YScSeS2 (Pnma) was studied in r2SCAN, where its magnetization M equals 0.00 μB/atom.

Within r2SCAN, B23C18N23 (Cm) is found to have a magnetization M of 0.00 μB/atom.

Within r2SCAN, Mg2Ti3Ga2C2 (P-3m1) is found to have a magnetization M of 0.00 μB/atom.

Within OFR2, CuZnTi4N3 (Cm) is found to have a magnetization M of 0.00 μB/atom.

Within r2SCAN, NaHfTi2Ta4Bi2 (P4/mmm) is found to have a magnetization M of 0.00 μB/atom.

Sr3SnO (P6_3/mmc) was studied in r2SCAN+rVV10, where its magnetization M equals 0.00 μB/atom.

SrBe3O4 (P6322) was studied in r2SCAN, where its magnetization M equals 0.00 μB/atom.

LuIn3O6 (Ia-3) was studied in HSE06, where its magnetization M equals 0.00 μB/atom.

Cu29Be3Ge4 (Cm) was studied in r2SCAN, where its magnetization M equals 0.00 μB/atom.

Within HSE06, MgFeGe2O6 (R3) is found to have a magnetization M of 0.00 μB/atom.

CuScTi2S6 (I4_1/amd) was studied in r2SCAN, where its magnetization M equals 0.00 μB/atom.

TlSe2 (I4/mcm) was studied in r2SCAN, where its magnetization M equals 0.00 μB/atom.

Within r2SCAN, Ti2WRu5B2 (P4/mbm) is found to have a magnetization M of 0.00 μB/atom.

Within r2SCAN, Ca2SeS (P-6m2) is found to have a magnetization M of 0.00 μB/atom.

Within HSE06, orthorhombic MgSiN2 is found to have a magnetization M of 0.00 μB/atom.

Within r2SCAN, TaRh6In5 (Cmmm) is found to have a magnetization M of 0.00 μB/atom.

Co16Al15B (P2/c) was studied in r2SCAN, where its magnetization M equals 0.00 μB/atom.

Within r2SCAN, Mg5Zn3Ta4O18 (P3) is found to have a magnetization M of 0.00 μB/atom.

Within r2SCAN, Ni4Pt4Cu6Sb5 (I-4) is found to have a magnetization M of 0.00 μB/atom.

Within r2SCAN, LuAl4 (Imma) is found to have a magnetization M of 0.00 μB/atom.

Si2O3Cl2 (R-3) was studied in r2SCAN+rVV10, where its magnetization M equals 0.00 μB/atom.

Within r2SCAN+rVV10, PbSb2O6-type SrSb2O6 (P-31m) is found to have a magnetization M of 0.00 μB/atom.

B3AsP2 (Cmc2_1) was studied in HSE06+D3, where its magnetization M equals 0.00 μB/atom.

Hf3Au2B4 (P-3m1) was studied in r2SCAN, where its magnetization M equals 0.00 μB/atom.